{"compound": "IrCuIn2", "space_group": "P4/mmm", "method": "r2SCAN+SOC", "average volume per atom [A^3/atom]": 16.8}
{"compound": "Na2O", "space_group": "Fm-3m", "system": "at 15 GPa", "method": "PBEsol", "remark": "doubtful", "directional harmonic mean hole mass ⟨1/m_h*⟩⁻¹ [m0]": 5.782}